## fluorinated monoclinic HfO2(-111) surface at a F coverage of 18.3 nm⁻², reaction Hf* + 4 F* + 4 SiCl4(g) → Hf vacancy + HfCl4(g) + 4 SiFCl3(g) at a top Hf atom (originally bonded to 6 F; already out on the surface, 6.3 Å from its lattice site), reconstructed surface, 1.31 nm² cell
ωB97M-V//r²SCAN+rVV10 results
remark: r2SCAN+rVV10 missed its lab check on which materials etch; the surface has many rebuilt forms, and lower ones may exist; the surface is metastable, as it has a lower form
overall reaction energy per atom removed: 1.26 eV

## BaF2 in its bulk form (Fm-3m), etch reaction BaF2(s) + 2 C2H6(g) → Ba(C2H5)2(g) + 2 HF(g)
rev-vdW-DF2//r²SCAN+rVV10 results
remark: only r2SCAN+rVV10 has a lab check's verdict
overall reaction energy per atom removed: 9.41 eV

## GaF3(01-12) with an extra GaF3 formula unit, reaction Ga* + 3 F* + HI(g) → GaF2I(g) + HF(g) at the added Ga atom (originally bonded to 6 F), 2.01 nm² supercell
r²SCAN+rVV10 results
remark: this method missed its lab check on which materials etch
overall reaction energy per atom removed: 2.35 eV

## Al2O3 in its bulk form (R-3c), etch reaction 1/2 Al2O3(s) + 3 HCl(g) + PEt3(g) → AlCl3(PEt3)(g) + 1.5 H2O(g)
RPBE//r²SCAN+rVV10 results
remark: only r2SCAN+rVV10 has a lab check's verdict
overall reaction energy per atom removed: -0.79 eV

## SnF4(001), reaction Sn* + 4 F* + 4 Ga(NMe2)3(g) → Sn vacancy + Sn(NMe2)4(g) + 4 GaF(NMe2)2(g) at a top Sn atom (originally bonded to 6 F), 1.65 nm² supercell
HSE06-D3(BJ)//r²SCAN+rVV10 results
remark: r2SCAN+rVV10 missed its lab check on which materials etch
overall reaction energy per atom removed: 3.34 eV

## LaCl3(10-10), reaction La* + 3 Cl* + 2 HCOOH(g) → La vacancy + LaCl(HCOO)2(g) + 2 HCl(g) at a top La atom (originally bonded to 8 Cl), 1.96 nm² supercell
HSE06-D3(BJ)//r²SCAN+rVV10 results
remark: r2SCAN+rVV10 missed its lab check on which materials etch
overall reaction energy per atom removed: 4.84 eV

## HfF4(100) with one added HfF4 unit, reaction Hf* + 4 F* + 3 H2(g) → HfH3F(g) + 3 HF(g) at the added Hf atom (originally bonded to 6 F), 1.52 nm² cell
rev-vdW-DF2//r²SCAN+rVV10 results
remark: r2SCAN+rVV10 missed its lab check on which materials etch
overall reaction energy per atom removed: 8.21 eV

## bulk NiF2 (P42/mnm), etch reaction NiF2(s) + 2 NH3(g) → NiF2(NH3)2(g)
HSE06-D3(BJ)//r²SCAN+rVV10 results
remark: only r2SCAN+rVV10 has a lab check's verdict; a structure isn't fully relaxed; another spin state is close in energy
overall reaction energy per atom removed: 1.03 eV